BaBi2Ta2O9 (I4/mmm) / r2SCAN / enthalpy of formation: -2.56 eV per atom
SrCaSn (Pnma, no. 62) / r2SCAN+rVV10 / enthalpy of formation: -0.82 eV per atom
Cu16MgCd7Si8S32 (Cm, no. 8) / HSE06 / enthalpy of formation: -0.69 eV per atom
NiAgIn4 (P4/nbm) / r2SCAN / enthalpy of formation: -0.07 eV per atom
Li3Cd2SbO6 (C2/m, no. 12) / r2SCAN / enthalpy of formation: -1.74 eV per atom
Mg2GeSiN4 (Pc, no. 7) / HSE06 / enthalpy of formation: -0.94 eV per atom
Ba8IrO2 (C2/m) / r2SCAN / enthalpy of formation: -1.09 eV per atom
CuMn2O6 (P-31m, no. 162) / r2SCAN+U / enthalpy of formation: -1.25 eV per atom
Mg2GeS4 (Pnma) / r2SCAN / enthalpy of formation: -1.17 eV per atom
Er2Ni2Al (Immm, no. 71) / r2SCAN / enthalpy of formation: -0.58 eV per atom
MgBe2P2 (P-3m1, no. 164) / r2SCAN+rVV10 / enthalpy of formation: -0.58 eV per atom
V8C6Se (Immm, no. 71), non-spin-polarized / r2SCAN / enthalpy of formation: -0.40 eV per atom